First-principles data

PET-OMAD-S (machine-learned potential) predicts that HgIn (R-3m) (-1.2% biaxial strain in the (0001) plane) (remark: without LO-TO splitting) has a highest phonon wavenumber at q = 0 (without LO–TO splitting) of 135 1/cm.